DFT results

α-cristobalite SiO2(101) with 4.9 single silanols per nm², band of the antisymmetric Si-C stretch of CH3 bonded to Si (mixed with the rock of CH3 bonded to Si; skeletal bend at Si bonded to two C and two O; one mode per cell) at the reacting site after the step O-H* + SiMe3(OEt) → O-SiMe2(OEt)* + CH4, 1.6 nm² cell by rev-vdW-DF2 (remark: such values missed their lab check in r2SCAN+rVV10; the product may have lower forms) => ω_harm 789 cm⁻¹